Computed values

an isolated pair of neutral Ge and Au atoms, lowest electronic state found, positive if the Au end is positive by scalar-relativistic r2SCAN -> dipole moment (0.35 Å apart) -1.63 D, dipole moment (0.4 Å apart) -1.90 D, dipole moment (0.45 Å apart) -3.70 D, dipole moment (0.5 Å apart) -4.63 D, dipole moment (0.6 Å apart) -3.42 D, dipole moment (0.7 Å apart) -2.71 D
gaseous SiH3(NMe2), name: (dimethylamino)silane by ωB97M-V without VV10//ωB97X-D3(BJ) -> dipole moment 1.02 D
gaseous PtCl2(CO)2 by PBE0-D3(BJ) -> dipole moment 4.72 D, HOMO energy -8.23 eV, calculated HOMO-LUMO gap 5.35 eV, zero-point energy 52.3 kJ/mol, standard entropy at 298 K 390 J/(mol K)
gaseous NS, name: nitrogen monosulfide by ωB97M-V without VV10//ωB97X-D3(BJ) -> dipole moment 1.90 D
isolated neutral Zr–Sb diatomic system, lowest state identified, negative values mean the antimony end is negative by scalar-relativistic r2SCAN -> dipole moment (2.4 Å apart) -5.13 D
gaseous GeI, name: iodogermylidyne radical by ωB97M-V without VV10//ωB97X-D3(BJ) -> dipole moment 1.51 D
isolated neutral O–Rb diatomic system, lowest state identified, negative values mean the rubidium end is negative by scalar-relativistic r2SCAN -> dipole moment (0.45 Å apart) -0.30 D, dipole moment (0.5 Å apart) 0.16 D, dipole moment (0.6 Å apart) 0.55 D, dipole moment (0.7 Å apart) 0.54 D, dipole moment (0.8 Å apart) 0.60 D, dipole moment (0.9 Å apart) 0.90 D
isolated neutral I–W diatomic system, lowest state identified, negative values mean the tungsten end is negative by scalar-relativistic r2SCAN -> dipole moment (1.5 Å apart) -0.06 D, dipole moment (1.6 Å apart) 0.23 D, dipole moment (1.8 Å apart) 0.86 D, dipole moment (2 Å apart) 1.22 D, dipole moment (2.2 Å apart) 1.67 D, dipole moment (2.4 Å apart) 2.26 D
isolated neutral Ti–La diatomic system, lowest state identified, negative values mean the lanthanum end is negative by scalar-relativistic r2SCAN -> dipole moment (2.2 Å apart) 2.73 D
gaseous SiCl3(NSi2H6), name: trichloro(disilylamino)silane by ωB97M-V without VV10//ωB97X-D3(BJ) -> dipole moment 1.41 D
gaseous Ga2(tmeda)(Me)6, from the crystal with space group P21/c, 2 formula units per primitive cell by rev-vdW-DF2 -> dipole moment 0.38 D, lowest harmonic wavenumber 9 cm-1, mean Ga-C bond length 1.997 Å, mean Ga-N bond length 2.241 Å
isolated neutral C–Pd diatomic system, lowest state identified, negative values mean the palladium end is negative by scalar-relativistic r2SCAN -> dipole moment (0.45 Å apart) 0.00 D, dipole moment (0.5 Å apart) -0.24 D, dipole moment (0.6 Å apart) -2.08 D, dipole moment (0.7 Å apart) -4.57 D, dipole moment (0.8 Å apart) -4.08 D, dipole moment (0.9 Å apart) -3.54 D
gaseous CuBr2 by PBE0-D3(BJ) -> dipole moment 0.00 D, HOMO energy -8.28 eV, calculated HOMO-LUMO gap 2.41 eV, zero-point energy 4.5 kJ/mol, standard entropy at 298 K 302 J/(mol K), harmonic wavenumber of the strongest infrared band 400 cm-1
gaseous MoCl4(thf)2, thf: tetrahydrofuran by PBE0-D3(BJ) -> dipole moment 0.01 D, HOMO energy -6.14 eV, calculated HOMO-LUMO gap 2.59 eV, zero-point energy 642.9 kJ/mol, standard entropy at 298 K 593 J/(mol K), harmonic wavenumber of the strongest infrared band 896 cm-1
gaseous BBr3(PMe3) by PBE0-D3(BJ) -> dipole moment 7.13 D, HOMO energy -7.22 eV, calculated HOMO-LUMO gap 6.61 eV, zero-point energy 318.2 kJ/mol, standard entropy at 298 K 469 J/(mol K), harmonic wavenumber of the strongest infrared band 649 cm-1
gaseous [InH2(NEt2)]2 by PBE0-D3(BJ) -> dipole moment 0.23 D, HOMO energy -6.72 eV, calculated HOMO-LUMO gap 6.45 eV, zero-point energy 798.9 kJ/mol, standard entropy at 298 K 579 J/(mol K), harmonic wavenumber of the strongest infrared band 581 cm-1
gaseous MoO2(C2H5)Cl by ωB97X-D3(BJ) -> dipole moment 2.95 D
isolated neutral Hf–Au diatomic system, lowest state identified, negative values mean the gold end is negative by scalar-relativistic r2SCAN -> dipole moment (0.45 Å apart) -1.44 D, dipole moment (0.5 Å apart) -1.25 D, dipole moment (0.6 Å apart) -4.03 D, dipole moment (0.7 Å apart) -5.47 D, dipole moment (0.8 Å apart) -1.93 D, dipole moment (0.9 Å apart) -1.47 D
gaseous SiI(OMe)3, name: iodotrimethoxysilane by ωB97M-V without VV10//ωB97X-D3(BJ) -> dipole moment 0.37 D
gaseous Co(OMe)2, name: dimethoxocobalt by ωB97M-V without VV10//ωB97X-D3(BJ) -> dipole moment 0.01 D
gaseous Cu(CH3C(O)CHC(CH2)O)(acac), acac: acetylacetonate by ωB97X-D3(BJ) -> dipole moment 0.50 D
gaseous NbCl5 by PBE0-D3(BJ) -> dipole moment 0.00 D, HOMO energy -9.15 eV, calculated HOMO-LUMO gap 4.86 eV, zero-point energy 17.7 kJ/mol, standard entropy at 298 K 394 J/(mol K), harmonic wavenumber of the strongest infrared band 438 cm-1
gaseous WF3(OH)3 by PBE0-D3(BJ) -> dipole moment 2.20 D, HOMO energy -10.25 eV, calculated HOMO-LUMO gap 7.13 eV, zero-point energy 127.7 kJ/mol, standard entropy at 298 K 390 J/(mol K), harmonic wavenumber of the strongest infrared band 644 cm-1
gaseous InMe2(OiPr) by PBE0-D3(BJ) -> dipole moment 2.29 D, HOMO energy -6.96 eV, calculated HOMO-LUMO gap 6.15 eV, zero-point energy 441.5 kJ/mol, standard entropy at 298 K 463 J/(mol K), harmonic wavenumber of the strongest infrared band 1167 cm-1